r²SCAN gives monoclinic Ca1 Ge1 O5 Zr1 (C2/c) a nearest-neighbour bond length d(Ge–O) of 1.75 Å, a nearest-neighbour bond length d(Zr–O) of 2.02 Å and a nearest-neighbour bond length d(Ca–O) of 2.24 Å.

r²SCAN gives tetragonal Mo1 O6 Pd2 (P42/mnm) a nearest-neighbour bond length d(Mo–O) of 1.93 Å and a nearest-neighbour bond length d(Pd–O) of 2.03 Å.

r²SCAN predicts that cubic Ce1 O6 Tl2 U1 (Fm-3m) has a nearest-neighbour bond length d(U–O) of 2.09 Å, a nearest-neighbour bond length d(Ce–O) of 2.26 Å and a nearest-neighbour bond length d(Tl–O) of 3.08 Å.

r²SCAN gives Au5Zn5Ga2 (P-1) a nearest-neighbour bond length d(Au–Ga) of 2.60 Å and a nearest-neighbour bond length d(Au–Zn) of 2.64 Å.

r²SCAN gives orthorhombic Ru1 V3 (Immm) a nearest-neighbour bond length d(V–Ru) of 2.56 Å and a V–V nearest-neighbor distance of 2.56 Å.

r²SCAN predicts that orthorhombic Al3 La3 Si2 (Cmcm) has a nearest-neighbour bond length d(Al–Si) of 2.48 Å, a nearest-neighbour bond length d(La–Al) of 3.12 Å and a nearest-neighbour bond length d(La–Si) of 3.15 Å.

r²SCAN gives monoclinic Ag1 Au2 Sn6 (C2/m) a nearest-neighbour bond length d(Au–Sn) of 2.83 Å and a nearest-neighbour bond length d(Ag–Sn) of 2.92 Å.

r²SCAN gives hexagonal C2 Nb4 S1 Sn1 (P-6m2) a nearest-neighbour bond length d(Nb–C) of 2.19 Å, a nearest-neighbour bond length d(Nb–S) of 2.60 Å and a nearest-neighbour bond length d(Nb–Sn) of 3.01 Å.

r2SCAN+rVV10 gives rhombohedral Er3 S8 Sc1 Tl4 (R-3m) a nearest-neighbour bond length d(Sc–S) of 2.63 Å, a nearest-neighbour bond length d(Er–S) of 2.70 Å and a nearest-neighbour bond length d(Tl–S) of 3.18 Å.

r²SCAN gives tetragonal Ir2 Rh1 Ta3 (P4/mmm) a nearest-neighbour bond length d(Ta–Ir) of 2.78 Å and a nearest-neighbour bond length d(Ta–Rh) of 2.79 Å.

r²SCAN predicts that Cu3Se2Cl2 (P2/m) has a nearest-neighbour bond length d(Cu–Cl) of 2.29 Å and a nearest-neighbour bond length d(Cu–Se) of 2.34 Å.

r2SCAN+U+rVV10 gives monoclinic Cl7 Co1 Cs3 (P21/c) a nearest-neighbour bond length d(Co–Cl) of 2.26 Å and a nearest-neighbour bond length d(Cs–Cl) of 3.45 Å.

r2SCAN+rVV10 gives tetragonal Cs1 Po2 Tl1 (I4/mcm) a nearest-neighbour bond length d(Tl–Po) of 2.99 Å and a Cs–Cs nearest-neighbor distance of 3.87 Å.

r²SCAN gives tetragonal Ga1 Mn4 V5 (P4/mmm) a nearest-neighbour bond length d(V–Mn) of 2.56 Å and a nearest-neighbour bond length d(V–Ga) of 2.67 Å.

r²SCAN predicts that monoclinic S2 Sc6 Se3 Sn1 (C2/m) has a nearest-neighbour bond length d(Sc–S) of 2.57 Å, a nearest-neighbour bond length d(Sc–Se) of 2.68 Å and a nearest-neighbour bond length d(Sc–Sn) of 2.78 Å.

r²SCAN gives monoclinic Cs1 Li1 O5 Si2 (P21) a nearest-neighbour bond length d(Si–O) of 1.57 Å, a nearest-neighbour bond length d(Li–O) of 1.90 Å and a nearest-neighbour bond length d(Cs–O) of 2.91 Å.

r2SCAN+rVV10 gives monoclinic C16H17NSi (P21/m) a nearest-neighbour bond length d(H–C) of 1.08 Å, a nearest-neighbour bond length d(N–C) of 1.32 Å, a C–C nearest-neighbor distance of 1.36 Å and a nearest-neighbour bond length d(Si–C) of 1.88 Å.

r2SCAN+rVV10 gives hexagonal F1 I1 Yb1 (P-62m) a nearest-neighbour bond length d(Yb–F) of 2.17 Å and a nearest-neighbour bond length d(Yb–I) of 3.02 Å.

r²SCAN gives BaAuIn2Ga (Imm2) a nearest-neighbour bond length d(Au–Ga) of 2.71 Å, a nearest-neighbour bond length d(Au–In) of 2.76 Å and a nearest-neighbour bond length d(Ba–In) of 3.60 Å.

r²SCAN gives tetragonal F7 Ge1 Rb3 (P4/mbm) a nearest-neighbour bond length d(Ge–F) of 1.80 Å and a nearest-neighbour bond length d(Rb–F) of 2.78 Å.

r²SCAN gives Hf2Ti3Si4 (P21/c) a Si–Si nearest-neighbor distance of 2.40 Å, a nearest-neighbour bond length d(Ti–Si) of 2.50 Å and a nearest-neighbour bond length d(Hf–Si) of 2.70 Å.

r²SCAN predicts that L21 ScCu2Ga has a nearest-neighbour bond length d(Cu–Ga) of 2.66 Å and a nearest-neighbour bond length d(Sc–Cu) of 2.66 Å.

r2SCAN+rVV10 gives orthorhombic Ag2 Cl5 Na1 (Cmcm) a nearest-neighbour bond length d(Ag–Cl) of 2.43 Å and a nearest-neighbour bond length d(Na–Cl) of 2.73 Å.

r²SCAN gives orthorhombic Gd3 Pt1 (Pnma) a nearest-neighbour bond length d(Gd–Pt) of 2.87 Å.